First-principles data

compound & symmetry & functional & result \\
\hline
CrB4 & Pnnm & r2SCAN & bare Drude plasma energy 2.20 eV; smallest eigenvalue of the unscreened plasma frequency tensor 1.28 eV; solar energy absorption of an opaque layer 53 %; visible light transmission (VLT) through a 10 nm film 26 %; width of the photon-energy range with hyperbolic dispersion 0.00 eV; mean imaginary dielectric constant ε₂ due to interband transitions at wavelengths of 800 to 2500 nm 20 \\
ZnInF4 & P1, #1 & r2SCAN & single-crystal elastic constant C24 -0.3 GPa; single-crystal elastic constant C25 -12.4 GPa; single-crystal elastic constant C26 7.6 GPa; single-crystal elastic constant C34 5.2 GPa; single-crystal elastic constant C35 -23.3 GPa; single-crystal elastic constant C36 -1.1 GPa \\